Calculated properties

Calculations on Pt2TiV [P4/mmm, #123] with DFT-r2SCAN yield an ε″ (interband, 0.5 eV) of 37, an ε″ (interband, 0.75 eV) of 39, an ε″ (interband, 1 eV) of 34, an ε″ (interband, 1.25 eV) of 38, an ε″ (interband, 1.5 eV) of 45 and an ε″ (interband, 2 eV) of 33.